Simulation summary

Task: estimate the MACE-MPA-0 (machine-learned potential) result for LaY3Al4O12 in Im-3m (remark: doubtful: the cell and its end members may not have kept one structure).
Answer: ΔE_mix vs. Pm-3m LaAlO3 and Pm-3m YAlO3 2.579 meV/atom

Q: What does WC give for La2YAl3O9 in P-3m1 (remark: doubtful: it includes the strain energy of another functional's geometry)?
A: The ΔE_mix vs. Pm-3m LaAlO3 and Pm-3m YAlO3 is 4.825 meV/atom.